First-principles data

Within rev-vdW-DF2, the band of the symmetric Hf-O stretch of O bonded to C and Hf (mixed with the O-C stretch of CH3 bonded to O; one mode per cell) at the reacting site after the step O-Hf(OMe)3* + H2O → O-Hf(OH)(OMe)2* + MeOH (earlier: Hf(OMe)4 monomer binds at O-H and loses OMe as MeOH) on Q³ α-cristobalite SiO2(101) surface (4.9 SiOH nm⁻²) (slab model with a cell area of 1.6 nm²) (remark: the product may have lower forms) is found to have an average interatomic distance in the bonds that stretch of 1.914 angstrom.